First-principles data

RbFeS₂ (#15) (temp. 600 K) was studied in r2SCAN+rVV10, where its κ-weighted median phonon group velocity for transport along the most conductive direction equals 2.1 km s⁻¹ and its median τph (heat carriers, highest-κ direction) equals 0.94 ps.